Calculated properties

We ran PET-OMat-S (machine-learned potential) on tetragonal Hf2WC3 (I4/mmm) and found that its ΔE_f is -0.60 eV/atom.
We ran optB88-vdW on rhombohedral ordered Hf0.5Zr0.5C (R-3m) and found that its density of states N(E) averaged over approximately E_F ± 0.2 eV is 0.146 states/eV per atom.
When tetragonal ordered InP0.5As0.5 (P-4m2) is calculated with LAK, the V/N is 28.2 A^3/atom.
We ran GGA-PBEsol on a 2D form of Sb2STe2 and found that its m_e* is 0.12 m₀.
We ran GGA-PBE on orthorhombic BaPbTi2O6 (Pmm2) (under biaxial strain of +3% in the (100) plane, other dimensions fixed) (remark: doubtful) and found that its m_e* is 0.98 m₀.
We ran LDA on monoclinic AlB3N3P (Cm) (-1% axial strain in the [001] direction) and found that its density of states N(E) averaged over approximately E_F ± 0.4 eV is 0.114 states/eV per atom, its ΔE vs. the undeformed cell is 0.983 meV atom⁻¹ and its longitudinal stress in uniaxial tension (+) or compression (−) is -3.540 GPa.
When tetragonal IrO2 (iridium dioxide) (P42/mnm) is calculated with AM05, the density of states N(E) averaged over approximately E_F ± 0.2 eV is 0.475 states/eV per atom.
When Ta3Ge (Pm-3n) (on the lattice of V3Ge) is calculated with r²SCAN, the avg. NN distance r_NN is 2.440 Å and the mean bond length between the Ta site and its 14 nearest neighbours is 2.754 Å.
When orthorhombic Cu2MnSn (Ama2) (+0.5% axial strain in the [100] direction) is calculated with GGA-PBEsol (remark: not the ground state), the a-axis length is 4.284 Å, the b is 9.441 Å, the cell length c is 5.534 Å, the ρ_calc is 8.925 g/cm³, the avg. NN distance r_NN is 2.597 Å and the minimum first-shell distance around Cu is 2.547 Å.
We ran optB88-vdW on cubic AgIn (Pm-3m) and found that its ΔE_f is 0.06 eV/atom.
We ran GGA-PBEsol on Ag3In4Sn (Pm) (+2% uniaxial strain along [001]) and found that its V/N is 22.4 A^3/atom.
When YMnCo (Imma) (-1% biaxial strain in the (001) plane) is calculated with GGA-PBEsol, the a-axis length is 5.015 Å, the b is 5.146 Å, the cell length c is 6.999 Å, the ρ_calc is 7.456 g/cm³, the avg. NN distance r_NN is 2.642 Å and the minimum first-shell distance around Co is 2.508 Å.